Computed values

CoTe2, (010) surface slab, about 9 Å thick, with Se for the outermost Te / DFT-PBE / D(E) averaged from about 0.2 eV below to about 0.2 eV above E_F 0.816 states/eV per atom
LiNbO3-type LiTaO3, (11-20) surface, 10.4 Å film / PBE0@PBE / conduction band minimum below the vacuum level 2.27 eV
AuCuI2 (P3m1), (11-20) surface, 4.4 Å film / DFT-PBE / specific surface energy 0.01 J m-2
Pd5CdSe (P4/mmm), Pt_Pd defect (11-fold site), 5% Pt / BLYP / D(E) averaged from about 0.4 eV below to about 0.4 eV above E_F 0.368 states/eV per atom
hcp Ag, (0001) surface, 7.2 Å film / SCC-DFTB (tight binding) / specific surface energy 1.11 J m-2; vs observed: Ag (Fm-3m): mean surface energy 1.14 J/m²
FePtNi (P3m1), (11-20) surface, 4.0 Å film / PET-OMat-S (machine-learned potential) / specific surface energy 2.10 J m-2
NaCl-type SrS, (110) surface, 8.5 Å film / DFT-r2SCAN / specific surface energy 0.90 J m-2
Ti4AlN3 (P63/mmc) / DFT-PBEsol / lattice parameter along the a axis 2.965 Å / length of lattice vector c 23.25 Å; vs observed: a = 2.99, c = 23.38 Å (hexagonal, 298 K)
C40 NbSi2, (0001) surface, 6.6 Å film / PET-OMat-S (machine-learned potential) / specific surface energy 1.88 J m-2
WTaN2 (P-6m2), V_N^{×} defect, 36-atom cell / rev-vdW-DF2 / D(E) averaged from about 0.4 eV below to about 0.4 eV above E_F 0.312 states/eV per atom
monoclinic PbCrO4, (001) surface, 6.9 Å film / DFT-PBEsol (remark: doubtful) / specific surface energy 0.21 J m-2
HfSSe (Pm), Hf_i^{×} defect, 24-atom cell, from the pure elements / optB88-vdW (remark: doubtful: it includes the strain energy of another functional's geometry) / ΔE_f -1.08 eV
wurtzite SiC, (10-10) surface, 10.7 Å film, hydrogen-capped / RPBE / ionization potential (IP) 4.88 eV
Sc3InAlN5 (I4mm), (110) surface, 6.7 Å film / DFT-PBEsol / specific surface energy 1.10 J m-2
Pb2SSe (R-3m), V_Se^{×} defect, 28-atom cell / DFT-PBE / mean outward displacement of first-shell atoms from the defect site -0.074 Å / largest displacement magnitude among host-lattice atoms 0.080 Å
Au3Ag3In2 (P2) / DFT-PBEsol / D(E) averaged from about 0.4 eV below to about 0.4 eV above E_F 0.291 states/eV per atom